gas-phase dissociative ionization e⁻ + MnCp(CO)2(PF3) → MnCp(CO)2 + PF3⁺ + 2 e⁻ by B2GP-PLYP-D3(BJ)//ωB97X-D3(BJ) (remark: not checked against measurements; the double hybrid and the other functionals disagree; a ground state's spin is unsure; spin-contaminated) → reaction threshold energy from thermochemistry at 0 K 14.60 eV
Cl substituting for Si at the metastable form of the coincidence interface of Si-terminated NiSi2(111) with N-terminated TiN(111), A = 0.88 nm² per solute, coincidence lattice of 7:12 surface meshes, azimuthal rotation 10.9°, TiN strained by -2.8% and -2.8% by RPBE (remark: the same calculation in r2SCAN missed its lab check; an idealized interface, with no sites tried inside the TiN; the clean interface may be only metastable; the conductor would break within itself first; the fracture surfaces are metastable) → Rice-Wang embrittlement energy per solute atom, signed negative for embrittlers and positive for cohesion enhancers, solute ending up on the NiSi₂ fracture surface -3.00 eV
gaseous GaMe2(dmae), name: (2-dimethylaminoethoxo)dimethylgallium by binary-encounter-Bethe (BEB) theory on G0W0 levels//ωB97X-D3(BJ) (remark: not checked against measurements) → electron-impact total ionization cross section (TICS) at 10 eV 0.218 Å², electron-impact total ionization cross section (TICS) at 12 eV 1.08 Å², electron-impact total ionization cross section (TICS) at 15 eV 3.32 Å², electron-impact total ionization cross section (TICS) at 20 eV 8.68 Å², electron-impact total ionization cross section (TICS) at 30 eV 16.6 Å², electron-impact total ionization cross section (TICS) at 50 eV 23.3 Å²
gas-phase insertion transition state [SiH₂I₂···GeH₂]‡ leading to GeH₃SiHI₂, reaction path with 2S+1 = 1 by ωB97X-D3(BJ) → Si-H distance (breaking bond) 3.62 Å, Si–H Mayer BO (bond being broken) 0.00, forming Si–Ge bond length 2.93 Å, Mayer bond order (MBO) of the Si–Ge bond being formed 0.28, forming Ge–H bond length 1.59 Å, Mayer bond order (MBO) of the Ge–H bond being formed 0.94
GaN(101̄0) fully covered with Ga-NH₂ and N-H groups (one NH₂ per top Ga, one H per top N), N atom (in H3N2; bonded to H and N, and to Ga of the surface; accepting an H bond from N) of the adsorbed product of the step NH2* + N2H4 → NHNH2* + NH3, surface coverage 1.01 nm⁻² by HSE06 ΔSCF on r2SCAN+rVV10 geometries (remark: not checked against measurements; the product may have lower forms) → N 1s binding energy shift relative to N bonded to 2 H and N in gas-phase N₂H₄ -3.16 eV
bare α-quartz SiO₂(0001) reconstructed with surface Si-O-Si bridges, gain peak (mostly the symmetric N-C stretch of CH3 bonded to N) in the infrared difference spectrum (after less before, reacting groups only, field normal to the surface, 20 cm-1 line width) of the step SiMe3(NMe2) → SiMe3* + NMe2*, cell area 1.4 nm² by r2SCAN+rVV10 (remark: not checked against measurements; the product may have lower forms) → increase in infrared intensity per cell (equivalent single line of the same height) 43 km/mol
the third intermediate in the aqueous cleavage of the Si-Si bond of SiF3-Si(OH)3 (a cluster model of silicon) by HF2⁻, 3 further explicit waters, etchant at 1 mol/L, associative path; at this point: with the bond broken and a new group on the center by ωB97M-V/SMD//B3LYP-D4 → intrinsic atomic orbital partial charge on the central silicon atom 2.10 e, IAO charge on the leaving Si 0.84 e
P-4m2 InAlP₂ doped with 6.8×10^20 cm^-3 Si on P sites (3.12% substitution), ordered alloy, periodically repeated neutral dopants, lattice constants fixed at the undoped r2SCAN values, no SOC by TASK on r2SCAN geometries (remark: not checked against measurements; the band edge that is followed isn't the host's outermost in this method) → calculated intrinsic band gap of the host material 2.574 eV
hydroxylated α-Al2O3(0001), with 15.3 bridging OH per nm², C atom (in a molecule with no bond to the surface; bonded to 2 H and 2 C; one of 4 alike) of intact adsorbed HexSH, coverage 0.73 per nm² by PBEsol ΔSCF on r2SCAN+rVV10 geometries (remark: its lab check passed, but had no case like this) → EB(C 1s) (adsorbate-free surface E_vac = 0, calibrated to one experimental line) 289.72 eV
amorphous mixed oxide of indium, gallium and zinc in the atomic proportions 5:1:6, O atom (bonded to 1 In, 1 Ga and 2 Zn; 3.53 Å from the defect) at an O vacancy holding two H (charge 0; as two H on metals; the missing O was bonded to 4 Zn; nearest metals Zn at 1.9 Å, Zn at 1.9 Å, Zn at 1.9 Å, Zn at 2.2 Å and Ga at 3.5 Å) by HSE06 on r2SCAN geometries (remark: such values missed their lab check; a learned potential made the glass) → electric quadrupole coupling constant C_Q of the O-17 nucleus -4.08 MHz
Pd interstitial in hydrogenated amorphous silicon carbonitride (a-SiCN:H, 39 at.% H), charge -1 e, most stable site in each amorphous cell, cell-averaged by r2SCAN (remark: this method missed its lab check; the glass is a bond-switching model) → dNN of Pd 2.00 Å
formation of SiH₂Cl* and H* from SiH₃Cl* on the Ni/Si-terminated NiSi(111) slab with Cl preadsorbed at an areal density of 6.9 nm⁻², surface cell area 1.16 nm² by r2SCAN+rVV10//rev-vdW-DF2 (remark: the same calculation in rev-vdW-DF2 missed its lab check on clean surfaces' barriers; any barrier to entering the layer is left out) → ETS − E(gas-phase reactant) 0.19 eV
Si-O bond-breaking step in the wet etch of Si(OSiH₃)₂(CH₃)-OSiH₃ (cluster model of an organosilicate low-k dielectric) by aqueous HF₂⁻ with NH₄⁺, associative mechanism, not the lowest pathway located, 3 additional explicit waters, preformed etchant complex at 1 mol/L by LC-ωPBE-D3(BJ)/SMD//B3LYP-D4 (remark: this method missed its lab check) → maximum Gibbs energy rise from the reactants or any minimum to a later transition state at 25 °C 68.3 kJ mol⁻¹
amorphous In₂O₃ (a-In₂O₃), O atom (neighbours In at 2.14 Å (which has 5 O), In at 2.15 Å (6 O), In at 2.21 Å (5 O), In at 2.38 Å (6 O); 2.42 Å from the defect) at an O vacancy (charge 0; the missing O was bonded to 4 In; nearest metals In at 2.0 Å, In at 2.2 Å, In at 2.5 Å, In at 2.5 Å and In at 3.4 Å), spectrum broadened by 1 eV, photon energies calibrated using the experimental ZnO peak by r2SCAN with a full core hole (remark: such values missed their lab check; a learned potential made the glass; it may ionize in a larger cell) → O K-edge XANES onset energy at σ = 0.25 Mb 530.72 eV, O K-edge XAS centroid (528–548 eV) 538.19 eV, 1st peak energy in O K-XANES (of 3 peaks) 533.4 eV, O K-edge absorption peak energy (2nd of 3 peaks) 535.7 eV, O K-edge absorption peak energy (3rd of 3 peaks) 539.4 eV
missing N atom near the interface of a Si₂N₂O film on Si(001), z = 0.4 Å into a-Si₂N₂O (z = 0 at interface 1), bonding neighbors: 3 Si by HISS (remark: one site in one model; the same calculation in HSE06 missed its lab check) → effective U for charge state 0 -0.41 eV
InF3(01-12), ligand transfer F* + HBr → Br* + HF, which hands Br to a top In atom (originally bonded to 6 F), 1.17 nm² cell by HSE06-D3(BJ)//r2SCAN+rVV10 (remark: not checked against measurements) → lowest bound-state energy found, referenced to the separated reactants -1.73 eV, ΔE_rxn from the most strongly bound state found to the separated products 1.06 eV
CH₃CH(ads) on Rh(100) by rev-vdW-DF2 → shortest C–Rh bond length between adsorbate and surface 2.04 Å, shortest H–Rh bond length between adsorbate and surface 1.92 Å, longest C–H bond in the adsorbed species 1.24 Å, C–C bond length in the adsorbate 1.52 Å
hydroxylated monoclinic ZrO2(-111), with 4.5 bridging OH per nm², surface O atom (bonded to 3 Zr, and to Si of the adsorbate; 1.0 Å below the adsorbate-free surface's top heavy atom) beside intact adsorbed trisilylamine, coverage 0.75 per nm² by PBEsol ΔSCF on r2SCAN+rVV10 geometries (remark: its lab check passed, but had no case like this) → EB(O 1s) (adsorbate-free surface E_vac = 0, calibrated to one experimental line) 535.11 eV, O 1s CLS relative to the substrate component 0.29 eV
gaseous BMe2(SMe), name: (methanethiolato)dimethylborane by G0W0@ωB97X-D3(BJ)//ωB97X-D3(BJ) → electron binding energy of occupied level 7, numbered downward from the highest with degenerate levels taken together 15.0 eV, electron binding energy of occupied level 8, numbered downward from the highest with degenerate levels taken together 15.1 eV, electron binding energy of occupied level 9, numbered downward from the highest with degenerate levels taken together 15.7 eV
a shorted capacitor of wurtzite AlN (0001) between HfN(110) electrodes, 8 cation planes thick, rock-salt HfN strained to fit the film, abrupt single-domain model, planes counted from the interface that the polarization points away from by r2SCAN+rVV10 (remark: not checked against measurements) → avg. cation Bader charge, cation plane no. 7 2.39 e, avg. cation Bader charge, cation plane no. 8 2.00 e
gas-phase dissociative electron attachment e⁻ + LaCl2(OEt) → LaCl(OEt)⁻ + Cl by ωB97M-V//ωB97X-D3(BJ) (remark: not checked against measurements) → reaction threshold energy from thermochemistry at 0 K 4.48 eV
In2O3 (Ia-3) with Pb on 1.56% of the In sites (4.8×10²⁰ cm⁻³), periodic array of neutral dopants, site beside 6 O, at the undoped r2SCAN lattice, site symmetry 2, no spin-orbit coupling by TASK on r2SCAN geometries (remark: not checked against measurements; another form is close in energy, and other methods may prefer it; its carriers are neither clearly free nor bound) → host-core-aligned shift of the valence band maximum (VBM) with doping -0.013 eV, valence-band-edge spectral weight after doping 100 %, percentage contribution of lead to the valence band maximum (VBM) 0.0 %
ligand redistribution TaF₅(g) + In(CH₃)₃(g) → Ta(CH₃)F₄(g) + In(CH₃)₂F(g) by ωB97M-V//ωB97X-D3(BJ) → κ_Eck at 100 °C for the highest-lying TS 1, κ_Eck at 200 °C for the highest-lying TS 1, κ_Eck at 300 °C for the highest-lying TS 1, κ_Eck at 400 °C for the highest-lying TS 1
HfZrO₄ (HZO) (Pc), substitutional Cr impurity at the Hf site, polar orthorhombic phase, Hf and Zr in alternate (001) planes, charge -1, spin 3/2, about C1 symmetry, nucleus: O with 1 Cr at 1.94 Å and 2 Zr at 2.02 to 2.17 Å, 1.94 Å from the atom with the most spin by r2SCAN on HSE06 geometries → ¹⁷O CQ -2.69 MHz, N↑ − N↓ in the atom's Voronoi cell 0.022 electrons